DFT results

intermetallic ZnInGa5 in P4/mmm / r2SCAN / imaginary part of the dielectric constant due to interband transitions at 3 eV: 6.9 / imaginary part of the dielectric constant due to interband transitions at 5 eV: 1.4